Calculated properties

* ordered Mg₀.₁₂₅Cd₀.₈₇₅O in #156: HSE06 computed band gap Eg 1.46 eV
* Cd₂ZnTe₂Se in #44: r2SCAN E_form -0.62 eV/atom